Calculated properties

At the r²SCAN level, CdMgTe₂ (Pmmn) (superlattice with 4/4 periodicity) shows a density ρ of 5.963 g/cm³, an average nearest-neighbor distance of 2.988 Å, a unit-cell parameter a of 4.253 Å, a b-axis lattice constant of 6.014 Å, a unit cell dimension c of 17.07 Å and an average distance from Cd to its 6 nearest neighbors of 3.034 Å. At the r²SCAN level, Ba4Cu3Ag3 (P21/m) (2 + 2 superlattice) shows an E_f of -0.08 eV/atom. According to PET-OMat-S (machine-learned potential), Mn₂Ni₂Pt (P4/m) (superlattice with 1/1 periodicity) has a volume per atom of 12.9 Å^3/atom. At the r²SCAN level, K₂SSeTl₂ (Pmc2₁) (superlattice with 1/1 periodicity) shows an average distance from Se to its 7 nearest neighbors of 3.195 Å. According to PBEsol, Co₂TaTi (P4/mmm) (superlattice with 1/1 periodicity) (remark: doubtful) has a magnetic moment of 0.48 μB/atom. At the TM level, BaGe₂NiRu (I4̄m2) shows a density of states within about 0.4 eV of the Fermi energy of 0.399 states/eV per atom. According to SevenNet-l3i5 (machine-learned potential), CrFeNi₈ (P4/n) (superlattice with 2/2 periodicity) has a bulk elastic modulus of 200 GPa. According to HSE06+BSE, BrCl₂Rb (R3̄m) has a binding energy E_bind of the lowest momentum-direct exciton of 2.676 eV and an energy of the lowest optically active exciton of 3.166 eV. At the MACE-MPA-0 (machine-learned potential) level, LaIrPdSb2 (P4/nmm) shows a volume per atom of 22.7 Å^3/atom. According to r²SCAN, AgCd₄ (I4/m) has a calculated E_gap of 0.00 eV. At the rVV10 level, a nanosheet of PbSeTeZn (two monolayers stacked with a 180° twist, selenium over hollow sites) shows a calculated E_gap of 0.77 eV. At the LDA level, cubic perovskite CaNbO3 (Pm-3m) (remark: doubtful: it includes the strain energy of another functional's geometry) shows an E_f of -3.13 eV/atom. At the r²SCAN level, Cr₂Te₄Ti (C2/m) shows a density of states within about 0.4 eV of the Fermi energy of 0.299 states/eV per atom, an electron spin polarization in an energy window around EF of 91.85 % and a largest on-site spin moment of 3.571 μB. At the HSE06 level, Cu₅Ti (Cmmm) shows an E_f of 0.07 eV/atom. At the PBEsol level, Ca2Pd2Al2SiGe (Pm) (1 + 1 superlattice) shows an E_f of -0.62 eV/atom. At the SevenNet-0 (machine-learned potential) level, CaCdO₂ (P4/mmm) (superlattice with 1/1 periodicity) shows a volume per atom of 13.9 Å^3/atom. According to PBEsol, SeTeZr₄ (C2/m) has a volume per atom of 22.4 Å^3/atom. According to optB88-vdW, ClH₂I₃LuY (P3m1) (superlattice with 1/1 periodicity) (remark: doubtful: it includes the strain energy of another functional's geometry) has an E_f of -1.60 eV/atom. At the r²SCAN level, Cr₂NbTaV₂ (P4̄m2) (superlattice with 2/2 periodicity) shows a density ρ of 9.268 g/cm³, an average nearest-neighbor distance of 2.577 Å, a unit-cell parameter a of 4.959 Å, a unit cell dimension c of 6.990 Å, an average distance from Cr to its 6 nearest neighbors of 2.453 Å and an average distance from V to its 6 nearest neighbors of 2.501 Å. According to r²SCAN, Cs2PdBiSb (Amm2) (1 + 1 superlattice) has a conduction-band effective mass of 0.32 m₀. At the SCAN+rVV10 level, GeO₄Sn (I4̄m2) shows a conduction-band effective mass of 0.25 m₀. According to HSE06, BrClO₄Sb₂Sr₂ (Pm) (superlattice with 1/1 periodicity) has an average distance from Cl to its 3 nearest neighbors of 3.005 Å and an average distance from Br to its 3 nearest neighbors of 3.131 Å. According to r²SCAN+rVV10, CdCsMgRbSb₂ (Pmm2) (superlattice with 1/1 periodicity) has a volume per atom of 34.9 Å^3/atom. At the WC level, Hf₃IrRu₂ (P4/mmm) shows a density of states within about 0.4 eV of the Fermi energy of 0.590 states/eV per atom. According to LDA, BiSbSc₃Te (P2/m) (superlattice with 1/1 periodicity) has a density of states within about 0.4 eV of the Fermi energy of 0.470 states/eV per atom. At the MACE-MPA-0 (machine-learned potential) level, CdNiPtZr (F4̄3m) shows a volume per atom of 17.2 Å^3/atom. According to vdW-DF-cx, InNb₂Ta (P2/m) (superlattice with 1/1 periodicity) has a density of states within about 0.4 eV of the Fermi energy of 0.729 states/eV per atom. At the PET-OMat-S (machine-learned potential) level, CdInSbSe (R3m) shows an elastic constant C44 of 14.42 GPa, a Poisson's ratio (Voigt–Reuss–Hill average) of 0.304, a longitudinal sound speed in the polycrystalline material of 3.353 km s⁻¹, a S-wave velocity of the polycrystalline material of 1.779 km s⁻¹ and an elastic-constant Debye temperature TD of 183.7 K. At the HSE06 level, NOTi₂ (P4/mmm) shows a calculated E_gap of 0.00 eV. According to revTPSS, InZr₃ (Pm3̄n) has a calculated E_gap of 0.00 eV. According to r²SCAN, CdHgSe2 (P4/mmm) (3 + 3 superlattice) has a density ρ of 8.325 g/cm³, an average nearest-neighbor distance of 2.836 Å, a unit-cell parameter a of 4.013 Å, a unit cell dimension c of 17.50 Å, an average distance from Cd to its 6 nearest neighbors of 2.841 Å and an average distance from Hg to its 6 nearest neighbors of 2.887 Å. At the rMS-RPBEl level, AlGaIn₂Ta₂Zr₂ (P4mm) (superlattice with 2/2 periodicity) (remark: doubtful: it includes the strain energy of another functional's geometry) shows an E_f of -0.23 eV/atom.